{"formula": "gas-phase dissociative ionization e⁻ + GeCl3(OPh) → GeCl3 + OPh⁺ + 2 e⁻", "xc": "r2SCAN-D4//ωB97X-D3(BJ)", "remark": "not checked against measurements", "E_th (thermochemical, 0 K) [eV]": 11.35}
{"formula": "otherwise hydrogen-saturated 2×1 silicon (001) surface", "case": "band of the symmetric Si-H stretch of SiH3 bonded to Ge (2 modes per cell) at the reacting site after the step Si2H6(g) → SiH3* + SiH3* (at neighbouring atoms of two dimers in one row (bare Ge and bare Ge)), 2.4 nm² supercell", "xc": "DFT-PBEsol", "remark": "not checked against measurements; the product may have lower forms", "infrared band strength per cell for out-of-plane polarisation [km/mol]": 34}
{"formula": "rearranged form of α-cristobalite SiO2(101) with NH2, after replacing 4.9 NH2 per nm² by Cl", "case": "removal of one surface atom as SiCl4(g), 1.63 nm² cell", "xc": "RPBE//r2SCAN+rVV10", "remark": "not checked against measurements; an upper bound; the surface is metastable, as it has a lower form", "ΔE_removal at the most favorable site found, with any ligands drawn from the surface [eV]": 11.17}
{"formula": "wurtzite AlN", "sg": "P63mc", "case": "O on N's site, charge -1, atom: O with 3 Al at 1.74 to 1.83 Å, part of the defect", "xc": "PBEsol ΔSCF on r2SCAN geometries", "remark": "such values missed their lab check", "O 1s binding energy minus that of oxygen substituting for nitrogen in charge state +1 [eV]": -3.23}
{"formula": "OH-terminated m-HfO2(-111) (terminal OH: 2.3 nm⁻², bridging OH: 2.3 nm⁻²)", "case": "surface O atom (bonded to 3 Hf, and to Hf of the adsorbate; 0.9 Å below the adsorbate-free surface's top heavy atom) beside the adsorbed product of the step O-H* + O-HfBr3* → (O)2HfBr2* + HBr (earlier: HfBr4 binds at O-H and loses Br as HBr), adsorbate coverage of 0.76 per nm²", "xc": "r2SCAN+rVV10", "remark": "the product may have lower forms", "min. O-Hf bond distance [Å]": 2.09, "length of the longest oxygen–hafnium bond [Å]": 2.74, "O(surface)-Hf(adsorbate) bond distance [Å]": 2.13}
{"formula": "clean Ru(0001) surface", "case": "Mg atom (bonded to 2 C, and to 4 Ru of the surface) of intact adsorbed MgCp2, adsorbate coverage of 0.99 per nm²", "xc": "r2SCAN+rVV10", "remark": "partly dissociated, with a bond stretched by over 18%", "d(Mg–C) [Å]": 2.27, "shortest adsorbate–surface Mg–Ru distance [Å]": 2.59, "length of the longest bond from magnesium to surface ruthenium [Å]": 3.12, "height relative to the topmost heavy atom of the surface before adsorption [Å]": 2.1}
{"formula": "CF3COOH adsorption complex on clean Rh(111)", "case": "intact molecule, surface coverage 1.01 nm^-2", "xc": "rev-vdW-DF2", "shortest bond from adsorbate C to surface Rh [Å]": 2.09}
{"formula": "clean Co(0001) surface", "case": "reaction Hf(NMe2)4 → Hf(NMe2)3* + NMe2* (Hf(NMe2)4 = tetrakis(dimethylamido)hafnium) at a full inhibitor layer of acetic acid (bound by AcOH → C2H3O2* + ½ H2; 6.8 per nm²), at a gas pressure of 10 Pa, in a 1.47 nm² simulation cell", "xc": "transition-state theory on rev-vdW-DF2//r2SCAN+rVV10", "remark": "not checked against measurements; a structure isn't fully relaxed; from a constrained structure, not a true saddle; the final products' energy is unknown; the inhibitors move aside, over an unknown barrier; with estimated vibrations", "log10 of the net rate per site in s⁻¹ at 150 °C, for this reaction in the absence of competing ones": -43.1, "log10 of the net rate per site in s⁻¹ at 250 °C, for this reaction in the absence of competing ones": -35.9, "log10 of the net rate per site in s⁻¹ at 350 °C, for this reaction in the absence of competing ones": -31.0}
{"formula": "a-InGaZnO (In:Ga:Zn = 3:1:2)", "case": "O atom (neighbours Zn at 2.00 Å (which has 4 O), In at 2.15 Å (5 O), In at 2.19 Å (5 O), In at 2.20 Å (6 O)), melt-quench model no. 2, without defects", "xc": "HSE06 ΔSCF on r2SCAN geometries", "remark": "not checked against measurements; a learned potential made the glass", "O 1s chemical shift in binding energy, referenced to the average of all O sites in the defect-free film [eV]": 0.40}
{"formula": "removal of one fluorine atom from an isolated InF(NH2)2 molecule to leave In(NH2)2", "xc": "CCSD(T)//ωB97X-D3(BJ)", "remark": "not checked against measurements", "D_0 [eV]": 4.95}
{"formula": "the gas-phase dissociative ionization e⁻ + AlEt2 → AlEt⁺ + C2H5 + 2 e⁻", "xc": "PBE0-D3(BJ)//ωB97X-D3(BJ)", "remark": "not checked against measurements", "E_th (thermochemical, 0 K) [eV]": 9.07}
{"formula": "SiH2I2 on Si-terminated TaSi2(10-12)", "xc": "rev-vdW-DF2", "remark": "some starts fell apart, so it may be short-lived", "change in zero-point vibrational energy (ZPVE) upon adsorption [eV]": -0.01, "net Bader charge of the adsorbate [e]": -0.57, "work function shift on adsorption at 1 adsorbate per 1.53 nm² [eV]": -0.15, "wavenumber of the stiffest harmonic adsorbate mode [cm-1]": 2155}
{"formula": "clean Mo(110) surface", "case": "reaction [C4H9S]* + Mo(C6H6)2 → [C4H9S]Mo(C6H6)* + C6H6 at a full inhibitor layer of butanethiol (bound by BuSH → C4H9S* + ½ H2; 5.9 per nm²), less one molecule per cell,, 1.54 nm² surface unit cell", "xc": "optB88-vdW//r2SCAN+rVV10", "remark": "not checked against measurements; from a constrained structure, not a true saddle; its electronic state is in doubt", "E_TS − E_IS, with the adsorbed state as initial state (IS) [eV]": 5.37}
{"formula": "the gas-phase oxidative addition PtCl2(CO)2 + HI → PtHCl2I(CO)2", "xc": "transition-state theory with Eckart tunneling on CCSD(T)//ωB97X-D3(BJ)", "remark": "the same calculation in ωB97M-V missed its lab check on rates; may be far slower at low pressure; its basis overbinds saddles with such heavy atoms, so the barrier is probably too low", "base-10 logarithm of the limiting high-pressure rate constant k_∞ in cm³ molecule⁻¹ s⁻¹ at 100 °C": -28.4, "base-10 logarithm of the limiting high-pressure rate constant k_∞ in cm³ molecule⁻¹ s⁻¹ at 200 °C": -25.2, "base-10 logarithm of the limiting high-pressure rate constant k_∞ in cm³ molecule⁻¹ s⁻¹ at 300 °C": -23.0, "base-10 logarithm of the limiting high-pressure rate constant k_∞ in cm³ molecule⁻¹ s⁻¹ at 400 °C": -21.5}
{"formula": "cubic Cu", "sg": "Fm-3m", "case": "solute Ru on the (111) surface, stepped (557) surface, unreconstructed, close-packed {100}-faceted steps, 12.4 Å terraces, Ru spacing 7.6 Å along the step, referenced to substitutional Ru on a mid-terrace top-layer Cu site", "xc": "r2SCAN+rVV10 on rescaled PBEsol geometries", "remark": "not checked against measurements", "site energy for substitution of a step-edge Cu atom [eV]": 0.39, "E_site (solute replacing top-layer Cu at the step foot) [eV]": -0.11, "relative energy of the step-bound adatom configuration (additional Cu atom taken at the bulk energy per atom) [eV]": 0.92, "relative energy of the adatom-on-terrace configuration (additional Cu atom taken at the bulk energy per atom) [eV]": 1.93}
{"formula": "dissociative electron capture by gaseous VOF to give VF⁻ and atomic oxygen", "xc": "ωB97M-V//ωB97X-D3(BJ)", "remark": "not checked against measurements", "E_th (thermochemical, 0 K) [eV]": 5.34}